Computed values

- c-silicon, pair made of Ga at a substitutional site and In at a substitutional site, charge -1, spin 1/2, about C3v symmetry, nucleus: Si with 4 Si at 2.35 to 2.36 Å, 3.65 Å from the atom with the most spin, mean of 3 alike: r2SCAN on HSE06 geometries spin-up minus spin-down electron count in the atom's Voronoi cell 0.032 electrons